Computed values

r2SCAN+rVV10 gives AlSb2Te2BrCl4 (No. 15) an E_exf per unit area of 28.5 meV/Å², an energy per atom required to isolate a layer from the bulk of 79 meV/atom, a monolayer ionization energy of 7.46 eV and a monolayer electron affinity χ of 6.59 eV.

r2SCAN meta-GGA predicts that the DyCu4Ag(110) surface (No. 216) (2 Cu termination above DyCu2Ag) has a workfunction of 4.30 eV.